## 4H-SiC (space group P6_3mc, No. 186), F_C-Ti_Si associate, charge-state-specific ground-state geometry
HSE06 results
remark: not checked against measurements
charge-state transition level (+3/+1) referenced to the VBM: 1.03 eV
pressure coefficient of the (+3/+1) transition level relative to the valence band maximum: -2 meV/GPa
pressure coefficient of the depth of the (+3/+1) charge transition level below the conduction band edge: 4 meV/GPa

## PbZrO3 (space group Pbam), interstitial Ru
r2SCAN with HSE06 band edges results
remark: a lower state may be missing; less sure for a partly filled d or f shell; the host's gap is unsure
charge-state transition level (+4/+2) referenced to the VBM: 1.35 eV
charge-state transition level (+4/+2) under the CBM: 2.51 eV
charge-state transition level (+2/+1) referenced to the VBM: 2.06 eV
charge-state transition level (+2/+1) under the CBM: 1.80 eV
charge-state transition level (+1/0) referenced to the VBM: 2.50 eV
charge-state transition level (+1/0) under the CBM: 1.36 eV

## diamond cubic Si (space group Fd-3m, No. 227), Sn_Si-F_i associate, μ_tot(q = 0) = 1 μB, μ_tot(q = -1) = 0 μB, q = 0 in a metastable atomic configuration
r2SCAN results
remark: one charge is never the lowest (negative U); this method missed its lab check
charge-state transition level (0/−1) referenced to the VBM: 0.11 eV
charge-state transition level (0/−1) under the CBM: 0.66 eV

## monoclinic ScAl7N8 (space group Cm, No. 8), Ta_i defect, atomically ordered alloy
G0W0 from r2SCAN + r2SCAN relaxation energies results
remark: a lower state may be missing; spin-orbit coupling matters here, and is left out; less sure for a partly filled d or f shell; a charge may not be stable; the host's gap may be too narrow; not converged with the cell's size; not checked against measurements
charge-state transition level (−1/−2) referenced to the VBM: 5.49 eV

## monoclinic GaAl7N8 (space group Cm, No. 8), vanadium replacing Ga, atomically ordered alloy
HSE06 results
remark: less sure for a partly filled d or f shell; the host's gap may be too narrow; this method missed its lab check
charge-state transition level (+2/+1) referenced to the VBM: 1.27 eV
charge-state transition level (+2/+1) under the CBM: 3.96 eV
charge-state transition level (+1/0) referenced to the VBM: 2.25 eV
charge-state transition level (+1/0) under the CBM: 2.98 eV
charge-state transition level (0/−1) referenced to the VBM: 4.63 eV
charge-state transition level (0/−1) under the CBM: 0.60 eV

## Dy2O3 (space group Ia-3), interstitial Ag
HSE06 results
remark: a lower state may be missing; the carriers may be the host's own; less sure for a partly filled d or f shell; the host's gap may be too narrow; this method missed its lab check
charge-state transition level (+2/+1) referenced to the VBM: 0.79 eV
charge-state transition level (+2/+1) under the CBM: 4.68 eV

## excess Ni atom in non-crystalline Al2SiO5, energetically preferred site of each cell, arithmetic mean over cells
HSE06 on r2SCAN geometries results
remark: not checked against measurements; a learned potential made the glass; inside a band
charge-state transition level (+3/+2) referenced to the VBM: -0.73 eV

## cubic InAl3P4 (space group P-43m, No. 215), Li_Al defect, atomically ordered alloy
HSE06 results
remark: the host's gap may be too narrow
charge-state transition level (+2/0) referenced to the VBM: 0.30 eV
charge-state transition level (+2/0) under the CBM: 2.10 eV
charge-state transition level (0/−1) referenced to the VBM: 0.43 eV
charge-state transition level (0/−1) under the CBM: 1.97 eV
charge-state transition level (−1/−2) referenced to the VBM: 0.82 eV
charge-state transition level (−1/−2) under the CBM: 1.58 eV

## intralayer B interstitial in free-standing monolayer 1T-HfS2
dielectric-dependent range-separated hybrid r2SCAN results
remark: such values missed their lab check
charge-state transition level (+1/0) referenced to the VBM: 2.29 eV
charge-state transition level (+1/0) under the CBM: 0.77 eV
defect level ε(+1/0) with respect to the vacuum level: -5.21 eV
charge-state transition level (0/−1) referenced to the VBM: 2.41 eV
charge-state transition level (0/−1) under the CBM: 0.64 eV
defect level ε(0/-1) with respect to the vacuum level: -5.08 eV

## rutile (TiO2), Tc_Ti defect, spin state with total moment 2 μB for defect charge +1 and 3 μB for defect charge 0
HSE06 results
remark: depends on the cell's size
charge-state transition level (+1/0) referenced to the VBM: 1.45 eV
charge-state transition level (+1/0) under the CBM: 1.97 eV

## rhombohedral LaAlO3 (space group R-3c), Zr on La's site
HSE06 results
remark: less sure for a partly filled d or f shell; r2SCAN misplaces the host's 4f levels; a charge may not be stable; the host's gap may be too narrow; this method missed its lab check
charge-state transition level (0/−1) referenced to the VBM: 5.41 eV
charge-state transition level (0/−1) under the CBM: 0.07 eV

## wurtzite GaN (space group P6_3mc, No. 186), Ge_Ga-Li_Ga associate, charge-state-specific ground-state geometry
HSE06 results
remark: not checked against measurements
charge-state transition level (0/−1) referenced to the VBM: 0.83 eV
pressure coefficient of the (0/-1) transition level relative to the valence band maximum: -9 meV/GPa
pressure coefficient of the depth of the (0/-1) charge transition level below the conduction band edge: 47 meV/GPa

## HfZrO4 (space group Pc, No. 7), Si_Hf-W_Hf associate, chemically ordered alloy, most stable configuration at every charge state
HSE06 results
remark: not checked against measurements
charge-state transition level (+1/0) referenced to the VBM: 3.88 eV
pressure coefficient of the (+1/0) transition level relative to the valence band maximum: 14 meV/GPa
pressure coefficient of the depth of the (+1/0) charge transition level below the conduction band edge: -3 meV/GPa

## 2H-MoSe2, Cd_Mo defect
HSE06 results
remark: a charge may not be stable
charge-state transition level (−1/−2) referenced to the VBM: 1.13 eV
charge-state transition level (−1/−2) under the CBM: 0.28 eV

## alpha-Ge, Bi_Ge-S_Ge associate, spin state with total moment 0 μB for defect charge +1 and 1 μB for defect charge 0
HISS results
remark: it has rearranged away from the named sites; one charge is never the lowest (negative U); this method missed its lab check
charge-state transition level (+1/0) referenced to the VBM: 0.91 eV
charge-state transition level (+1/0) under the CBM: 0.15 eV

## luzonite Ga3AlAs4 (space group P-43m), vanadium (V, which isn't a vacancy) on Al's site, an ordered alloy
r2SCAN with HSE06 band edges results
remark: less sure for a partly filled d or f shell; this method missed its lab check
charge-state transition level (0/−1) referenced to the VBM: 1.48 eV
charge-state transition level (0/−1) under the CBM: 0.19 eV